First-principles data

compound & space group & functional & result \\
\hline
ordered HfNiSn$_{0.5}$Ge$_{0.5}$ & P$\bar{4}$m2, No. 115 & r2SCAN+rVV10 & mean atomic volume 17.4 Å³/atom \\
CsPrO2 & P63/mmc & r2SCAN meta-GGA & density 6.13 g cm⁻³; energy above the convex hull of competing phases -70 meV per atom \\